Compound, Theory, Remark, "Largest interstitial void radius, measured to the nearest nucleus [angstrom]"
Σ37 (743)[-111] symmetric tilt grain boundary in CsCl-type NiAl, r²SCAN, a lower structure may exist; may depend on the cell's size, 1.90